Computed values

Within PBEsol, PbSiGe2 (space group Amm2, no. 38) (uniaxial [100] strain of -0.8%) is found to have a cell volume per atom of 25.9 A^3/atom.